Compound  Space group  Theory  Result  expt.
KSbF6  P42/mcm  HSE06  ε∞ 1.86; refraction index 1.36; birefringence Δn 0.003; sub-bandgap reflectance 0.024; electronic part of the polarisability (αel) 7.06 Å³ per formula unit  -
SrPdIrO6  #163  r2SCAN and HSE06  ε∞ 6.76; ionic dielectric constant 6.93; refraction index 2.60; birefringence Δn 0.952; sub-bandgap reflectance 0.198; electronic part of the polarisability (αel) 19.7 Å³ per formula unit  -
BaCuScS3  #63  HSE06  ε∞ 6.23; refraction index 2.50; birefringence Δn 0.205; sub-bandgap reflectance 0.183; electronic part of the polarisability (αel) 19.5 Å³ per formula unit  -
Cs2As3  Fmmm  HSE06  ε∞ 5.03; refraction index 2.24; birefringence Δn 0.282; sub-bandgap reflectance 0.147; electronic part of the polarisability (αel) 26.6 Å³ per formula unit  -
Ca2Co2B2P4O16(OH)2·4H2O  #2  HSE06  ε∞ 2.55; refraction index 1.60; birefringence Δn 0.029; sub-bandgap reflectance 0.053; electronic part of the polarisability (αel) 33.4 Å³ per formula unit  -
PdSnS  P213  r2SCAN  ε∞ 27.9; ionic dielectric constant 11.0; refraction index 5.28; birefringence Δn 0.000; sub-bandgap reflectance 0.464; electronic part of the polarisability (αel) 12.6 Å³ per formula unit  -
Sb4Se3S3  #26  r2SCAN and r2SCAN+rVV10  ε∞ 13.5; ionic dielectric constant 66.7; refraction index 3.68; birefringence Δn 1.066; sub-bandgap reflectance 0.328; electronic part of the polarisability (αel) 49.9 Å³ per formula unit  -
Mg2Al2S5  P-3m1  HSE06  ε∞ 4.55; refraction index 2.13; birefringence Δn 0.049; sub-bandgap reflectance 0.131; electronic part of the polarisability (αel) 23.1 Å³ per formula unit  -
CaLa2Cu2O6  I4/mmm  HSE06  ε∞ 4.83; refraction index 2.20; birefringence Δn 0.130; sub-bandgap reflectance 0.140; electronic part of the polarisability (αel) 18.8 Å³ per formula unit  -
K2HAsO4·6H2O  #9  r2SCAN  ε∞ 2.18; ionic dielectric constant 2.98; refraction index 1.48; birefringence Δn 0.017; sub-bandgap reflectance 0.037; electronic part of the polarisability (αel) 18.2 Å³ per formula unit  -
MgGaVO4  #91  r2SCAN+U and HSE06  ε∞ 3.83; ionic dielectric constant 5.86; refraction index 1.96; birefringence Δn 0.044; sub-bandgap reflectance 0.105; electronic part of the polarisability (αel) 8.35 Å³ per formula unit  -
alpha-AgSO4  C2/c  HSE06  ε∞ 4.63; refraction index 2.15; birefringence Δn 0.625; sub-bandgap reflectance 0.134; electronic part of the polarisability (αel) 10.3 Å³ per formula unit  -
zinc-blende MgS  -  HSE06  ε∞ 3.74; refraction index 1.93; birefringence Δn 0.000; sub-bandgap reflectance 0.101; electronic part of the polarisability (αel) 5.18 Å³ per formula unit  MgS (B1, Fm-3m): refractive index 2.271 (at 589 nm); MgS (rock-salt, Fm-3m): electronic permittivity 5.11
GaAlTeS  #156  r2SCAN and r2SCAN+rVV10  ε∞ 6.82; ionic dielectric constant 2.05; refraction index 2.61; birefringence Δn 0.439; sub-bandgap reflectance 0.199; electronic part of the polarisability (αel) 16.4 Å³ per formula unit  -
SrCuP2O7  P21/c  r2SCAN and HSE06  ε∞ 2.81; ionic dielectric constant 4.43; refraction index 1.68; birefringence Δn 0.061; sub-bandgap reflectance 0.064; electronic part of the polarisability (αel) 12.3 Å³ per formula unit  -
NaYP2O7  #4  r2SCAN  ε∞ 2.51; ionic dielectric constant 4.50; refraction index 1.59; birefringence Δn 0.020; sub-bandgap reflectance 0.051; electronic part of the polarisability (αel) 12.3 Å³ per formula unit  -